We ran DFT (r2SCAN) on SiNF (Pca21) and found that its energy relative to competing phases is -28 meV per atom.
When tetragonal UPoO (P4/nmm, No. 129) is calculated with DFT (r2SCAN), the calculated band gap Eg is 0.0 eV.
We ran DFT (r2SCAN) on LaCuIn (P-62m) and found that its mean atomic volume is 24 Å³ per atom.
We ran r²SCAN+rVV10 on tetragonal zinc indium sulfide (ZnIn2S4) (I-4, No. 82) and found that its crystallographic density Dx is 4.24 g/cm3, its energy relative to competing phases is 30 meV per atom and its energy of cohesion is 3.56 eV atom⁻¹. Measurements on ZnIn2S4 ((III)a layered polytype, R3m) find a density of 4.42 g/cm³.
We ran VASP (PBE, half hole) on the H2N-Si-S-Si-OH surface dimer (ε = +0.5%) and found that its N 1s CLS is 0.19 eV.
When 10-nm-thick Cd-doped Ga28In8N36 is calculated with VASP (HSE06 on PBE+U geometries), the log10 of the Shockley–Read–Hall lifetime is -4.45 s and the log10(IQE) at J = 10 A cm⁻² is 1.93 %.
We ran DFT (r2SCAN) on trigonal DyNiPt3Al5 intermetallic (P3m1, No. 156) (remark: 4f moments left out) and found that its magnetic moment is 0.0 μB per atom.
We ran DFT (r2SCAN) on orthorhombic MgNaAsO4 (Pnma, No. 62) and found that its magnetic moment is 0.0 μB per atom.
When LaPtCuSn2 (P4/nmm) is calculated with DFT (r2SCAN), the enthalpy of formation is -0.8 eV atom⁻¹.
We ran r²SCAN+rVV10 on rhombohedral rubidium yttrium selenide (RbYSe2) (R-3m, No. 166) and found that its magnetic moment is 0.0 μB per atom.
We ran our DFT code (r²SCAN) on aluminum-doped 4H-SiC with a doping concentration of 10^20 cm⁻³, grown at 2175 °C, an anion share of 1 and a hydrogen pressure of 10^−3.5 bar (remark: hydrogen from H2 or its compound with the anion, whichever gives it the lower chemical potential) and found that its log10 of the hole concentration in cm⁻³ is 19.40, its acceptor level measured from the valence-band edge is 0.160 eV, its log10 of the compensating charge concentration in cm⁻³ is 15.14 and its dopant supersaturation is -0.661 eV.
We ran VASP (PBE, rigid bands) on H|Si1Ge2|Cl at +1% strain with 12.5×10¹² holes per cm² and found that its Stark shift ΔEg is -85 meV.
We ran DFT (r2SCAN) on Tl3AsSe3 (R3m) and found that its crystallographic density Dx is 7.28 g/cm3, its energy relative to competing phases is 7 meV per atom and its energy of cohesion is 2.77 eV atom⁻¹. Experiment gives it a density of 7.83 g/cm³.
When tetragonal calcium osmium silicide (CaOsSi3) (I4mm, No. 107) is calculated with DFT (r2SCAN), the enthalpy of formation is -0.4 eV atom⁻¹.
When cubic cobalt nickel phosphide (CoNiP) (F-43m, No. 216) is calculated with DFT (r2SCAN), the mean atomic volume is 11 Å³ per atom.
We ran our DFT code (r²SCAN) on niobium-doped WSe2 containing 30 mol% WS2, with a dopant concentration of 10^19.2 cm⁻³, grown at 650 °C and anion share 0.7 and found that its log10 of the hole concentration in cm⁻³ is 18.76 and its dopant supersaturation is -0.636 eV.